At the DFT (PBEsol) level, a Lu substitutional on Y in Y2Pt3CuGa4 [C222] (site fraction 1/6) shows a substitution energy of 0.34 eV.
At the DFT (PBEsol) level, a N substitutional on C (next to 3 Nb and 3 Zr) in ZrNb3Al2C2 [P3m1] (site fraction 1/8) shows a substitution energy of -1.54 eV.